Calculated properties

Q: What does r2SCAN+rVV10 give for Sc2Se3 (scandium selenide) (Ia-3)?
A: The mass density is 4.45 g cm⁻³, the formation energy with respect to competing phases is 59 meV/atom and the cohesive energy per atom is 5.21 eV per atom.
In the lab, Sc2Se3 (Fddd) shows a cohesive energy of 4.91 eV per atom (heats of formation). In the lab, Sc2Se3 (Sc2S3 type, orthorhombic, Fddd) shows a density of 4.55 g/cm³ (298 K).

Task: estimate the r²SCAN result for the (211) surface of Hf4MoGe3 (I4/mcm).
Answer: surface energy σ 2.07 J m⁻²

Task: estimate the RPBE result for the (001) facet of Mg2Ti2Ru intermetallic (I4/mmm) (slab: large).
Answer: ΔE_H (RPBE) -0.03 eV, RPBE E_ad(CO) -1.51 eV and E_ads(H) − E_ads(CO) (RPBE) 1.48 eV

Q: What does r²SCAN give for Zr4Ni4Sn3Sb (P-43m)?
A: The compression modulus is 133 GPa.

Q: What does r2SCAN+rVV10, averaged at 300 K give for TlHo2(AsO4)3 (Fddd)?
A: The avg. m_h* is 3.72 mₑ.

Task: estimate the r2SCAN+U result for CoRb2Te3O12 (Pmna).
Answer: mass density 5.37 g cm⁻³ and formation energy with respect to competing phases -26 meV/atom

Q: What does r2SCAN+rVV10 give for Mo7Bi8Se14S12 (P1)?
A: The lowest formation energy of an A_B + B_A antisite defect pair is 7.12 eV.

Task: estimate the derived from HSE06, and from the study of self-trapping (r2SCAN, with the carrier's self-interaction removed), with any spin-orbit correction result for TiNaKGeO5 (P4/nmm).
Answer: calculated bandgap with any SOC correction, minus the depth of the electron polaron level 3.03 eV